[PBE0-D3(BJ)/SMD//B3LYP-D4 with no outer waters and a literature proton hydration energy] loss of H⁺ and H2O from the neutral complex [Cd(C6H4O2)(H2O)3] to form [Cd(C6H4O2)(OH)(H2O)]⁻ in water, ligand, in any protonation state: catecholate (remark: the same calculation in ωB97M-V/SMD missed its lab check; the method's mean absolute error on like measurements is 4.1 log units): −log₁₀ Ka (T = 25 °C) = 11.9
[ωB97M-V/C-PCM//B3LYP-D4 with no outer waters and a literature proton hydration energy] the aqueous equilibrium [Pb(C2H6O7P2)(H2O)3] ⇌ [Pb(C2H5O7P2)(H2O)3]⁻ + H⁺, ligand, in any protonation state: 1-hydroxyethane-1,1-diphosphonate (remark: the same calculation in ωB97M-V/SMD missed its lab check): −log₁₀ Ka (T = 25 °C) = 8.0
[ωB97M-V/SMD//B3LYP-D4 with 12 explicit outer waters] aqueous-phase deprotonation step [Hf(H3SiO4)2(OH)2(H2O)2] → [Hf(H3SiO4)2(OH)3(H2O)]⁻ + H⁺, ligand, in any protonation state: silicate (remark: this method missed its lab check; the method's mean absolute error on like measurements is 1.6 log units): −log₁₀ Ka (T = 25 °C) = 5.1, standard reaction Gibbs energy at 25 °C = 29.3 kJ mol⁻¹
[r2SCAN-D4/SMD//B3LYP-D4 with 12 explicit outer waters] the aqueous equilibrium [HfF(OH)3(H2O)3] ⇌ [HfF(OH)4(H2O)]⁻ + H2O + H⁺ (remark: the same calculation in ωB97M-V/SMD missed its lab check; the method's mean absolute error on like measurements is 2.6 log units): −log₁₀ Ka (T = 25 °C) = 5.7
[PBE0-D3(BJ)/SMD//B3LYP-D4 with 12 explicit outer waters] the aqueous equilibrium [Pd(C2H4NO2)(H2O)2]⁺ ⇌ [Pd(C2H4NO2)(OH)(H2O)] + H⁺, ligand, in any protonation state: glycinate (remark: the same calculation in ωB97M-V/SMD missed its lab check; the method's mean absolute error on like measurements is 2.2 log units): −log₁₀ Ka (T = 25 °C) = 4.5
[ωB97M-V/SMD//B3LYP-D4 with no outer waters and a literature proton hydration energy] the aqueous equilibrium [TiO(C3H4O4)(H2O)4]²⁺ ⇌ [TiO(C3H3O4)(H2O)3]⁺ + H2O + H⁺, ligand, in any protonation state: malonate (remark: this method missed its lab check; the method's mean absolute error on like measurements is 4.1 log units): −log₁₀ Ka (T = 25 °C) = -9.2, standard reaction Gibbs energy at 25 °C = -52.6 kJ mol⁻¹
[LC-ωPBE-D3(BJ)/SMD//B3LYP-D4 with no outer waters and a literature proton hydration energy] aqueous dissociation ([Ce(C3H3O4)(OH)(H2O)6]^2+ = [Ce(C3H2O4)(OH)(H2O)4]^+ + 2 H2O + H^+), ligand, in any protonation state: malonate (remark: the same calculation in ωB97M-V/SMD missed its lab check; the method's mean absolute error on like measurements is 4.1 log units): −log₁₀ Ka (T = 25 °C) = -2.7
[ωB97M-V/SMD//B3LYP-D4 with 12 explicit outer waters] reaction [Pb(C5H7O2)(H2O)3]⁺ ⇌ [Pb(C5H7O2)(OH)] + 2 H2O + H⁺ in aqueous solution, ligand, in any protonation state: acetylacetonate (remark: this method missed its lab check; the method's mean absolute error on like measurements is 1.6 log units): −log₁₀ Ka (T = 25 °C) = 9.2, standard reaction Gibbs energy at 25 °C = 52.4 kJ mol⁻¹
[PBE0-D3(BJ)/SMD//B3LYP-D4 with 12 explicit outer waters] loss of H⁺ from [Ti(C6H5O2)(OH)(H2O)4]²⁺ to form [Ti(C6H4O2)(OH)(H2O)4]⁺ in aqueous solution, ligand, in any protonation state: catecholate (remark: the same calculation in ωB97M-V/SMD missed its lab check; the method's mean absolute error on like measurements is 2.2 log units): −log₁₀ Ka (T = 25 °C) = 1.9
[r2SCAN-D4/SMD//B3LYP-D4 with no outer waters and a literature proton hydration energy] addition of H2O to [TeO(C2O4)(OH)3]⁻ with loss of H⁺ to form [TeO(C2O4)(OH)4]²⁻ in aqueous media, ligand, in any protonation state: oxalate (remark: the same calculation in ωB97M-V/SMD missed its lab check; the method's mean absolute error on like measurements is 4.0 log units): −log₁₀ Ka (T = 25 °C) = 8.6
[PBE0-D3(BJ)/SMD//B3LYP-D4 with no outer waters and a literature proton hydration energy] H⁺ release from [Co(C2H7NO)(H2O)4]³⁺ to form [Co(C2H6NO)(H2O)4]²⁺ in aqueous solution, ligand, in any protonation state: ethanolamine (remark: the same calculation in ωB97M-V/SMD missed its lab check; the method's mean absolute error on like measurements is 4.1 log units): −log₁₀ Ka (T = 25 °C) = -4.0
[ωB97M-V/C-PCM//B3LYP-D4 with no outer waters and a literature proton hydration energy] loss of H⁺ from [La(C2H4NO2)(H2O)8]²⁺ to form [La(C2H4NO2)(OH)(H2O)7]⁺ in aqueous solution, ligand, in any protonation state: glycinate (remark: the same calculation in ωB97M-V/SMD missed its lab check): −log₁₀ Ka (T = 25 °C) = 8.4
[PBE0-D3(BJ)/SMD//B3LYP-D4 with no outer waters and a literature proton hydration energy] reaction [Ba(C6H4O2)(H2O)6] + H2O ⇌ [Ba(C6H4O2)(OH)(H2O)6]⁻ + H⁺ in aqueous solution, ligand, in any protonation state: catecholate (remark: the same calculation in ωB97M-V/SMD missed its lab check; the method's mean absolute error on like measurements is 4.1 log units): −log₁₀ Ka (T = 25 °C) = 18.3
[ωB97M-V/SMD//B3LYP-D4 with no outer waters and a literature proton hydration energy] the aqueous equilibrium [TeO(HO2)2(OH)3]⁻ ⇌ [TeO2(HO2)2(OH)2]²⁻ + H⁺, ligand, in any protonation state: peroxide (remark: this method missed its lab check; the method's mean absolute error on like measurements is 4.1 log units): −log₁₀ Ka (T = 25 °C) = 9.2, standard reaction Gibbs energy at 25 °C = 52.3 kJ mol⁻¹
[PBE0-D3(BJ)/SMD//B3LYP-D4 with no outer waters and a literature proton hydration energy] the aqueous equilibrium [Bi(C2H6O7P2)(H2O)6]⁺ ⇌ [Bi(C2H5O7P2)(H2O)4] + 2 H2O + H⁺, ligand, in any protonation state: 1-hydroxyethane-1,1-diphosphonate (remark: the same calculation in ωB97M-V/SMD missed its lab check; the method's mean absolute error on like measurements is 4.1 log units): −log₁₀ Ka (T = 25 °C) = 0.4
[LC-ωPBE-D3(BJ)/SMD//B3LYP-D4 with no outer waters and a literature proton hydration energy] loss of H⁺ from [Cr(C2H3O2)(H2O)5]²⁺ to form [Cr(C2H3O2)(OH)(H2O)4]⁺ in aqueous solution, ligand, in any protonation state: acetate (remark: the same calculation in ωB97M-V/SMD missed its lab check; the method's mean absolute error on like measurements is 4.1 log units): −log₁₀ Ka (T = 25 °C) = 0.6